Computed values

RhPt₃Al₄ in No. 146 was studied in r2SCAN meta-GGA, where its ωp equals 4.25 eV, its RMS Fermi velocity equals 4.58 ×10⁵ m/s, its resistivity–mean free path product (ρλ) equals 13.4 ×10⁻¹⁶ Ω m², its minimum unscreened plasma frequency equals 4.12 eV, its ωp,max equals 4.50 eV and its electrical resistivity times electron mean free path (ρ·λ) for transport along the best axis equals 12.2 ×10⁻¹⁶ Ω m².
Within r2SCAN meta-GGA, TaNb in No. 65 is found to have an ωp of 8.61 eV, an RMS Fermi velocity of 6.18 ×10⁵ m/s, a resistivity–mean free path product (ρλ) of 4.36 ×10⁻¹⁶ Ω m², a minimum unscreened plasma frequency of 8.52 eV, an ωp,max of 8.76 eV and an electrical resistivity times electron mean free path (ρ·λ) for transport along the best axis of 4.16 ×10⁻¹⁶ Ω m².
Within r2SCAN meta-GGA, ScHfNi₂Sb₂ in No. 122 is found to have an ωp of 3.61 eV, an RMS Fermi velocity of 5.01 ×10⁵ m/s, a resistivity–mean free path product (ρλ) of 19.1 ×10⁻¹⁶ Ω m², a minimum unscreened plasma frequency of 3.47 eV, an ωp,max of 3.69 eV and an electrical resistivity times electron mean free path (ρ·λ) for transport along the best axis of 18.7 ×10⁻¹⁶ Ω m².
Within r2SCAN meta-GGA, Cr₅MnCo₆ in No. 65 is found to have an ωp of 3.50 eV, an RMS Fermi velocity of 2.99 ×10⁵ m/s, a resistivity–mean free path product (ρλ) of 13.5 ×10⁻¹⁶ Ω m², a minimum unscreened plasma frequency of 3.41 eV, an ωp,max of 3.58 eV and an electrical resistivity times electron mean free path (ρ·λ) for transport along the best axis of 12.6 ×10⁻¹⁶ Ω m².
Within r2SCAN meta-GGA, Ir₃Sn₄ in No. 166 is found to have an ωp of 5.20 eV, an RMS Fermi velocity of 7.40 ×10⁵ m/s, a resistivity–mean free path product (ρλ) of 14.5 ×10⁻¹⁶ Ω m², a minimum unscreened plasma frequency of 2.76 eV, an ωp,max of 6.06 eV and an electrical resistivity times electron mean free path (ρ·λ) for transport along the best axis of 10.7 ×10⁻¹⁶ Ω m².
Within r2SCAN meta-GGA, Sc2NbZn6 in P6/mmm is found to have an ωp of 3.98 eV, an RMS Fermi velocity of 4.40 ×10⁵ m/s, a resistivity–mean free path product (ρλ) of 14.2 ×10⁻¹⁶ Ω m², a minimum unscreened plasma frequency of 3.39 eV, an ωp,max of 4.96 eV and an electrical resistivity times electron mean free path (ρ·λ) for transport along the best axis of 8.27 ×10⁻¹⁶ Ω m².
Within r2SCAN meta-GGA, Zr₂GeAs in No. 166 is found to have an ωp of 4.89 eV, an RMS Fermi velocity of 6.68 ×10⁵ m/s, a resistivity–mean free path product (ρλ) of 14.2 ×10⁻¹⁶ Ω m², a minimum unscreened plasma frequency of 4.88 eV, an ωp,max of 4.90 eV and an electrical resistivity times electron mean free path (ρ·λ) for transport along the best axis of 14.2 ×10⁻¹⁶ Ω m².
NiPt₃ in No. 166 was studied in r2SCAN meta-GGA, where its ωp equals 7.11 eV, its RMS Fermi velocity equals 5.99 ×10⁵ m/s, its resistivity–mean free path product (ρλ) equals 6.73 ×10⁻¹⁶ Ω m², its minimum unscreened plasma frequency equals 4.31 eV, its ωp,max equals 8.16 eV and its electrical resistivity times electron mean free path (ρ·λ) for transport along the best axis equals 5.22 ×10⁻¹⁶ Ω m².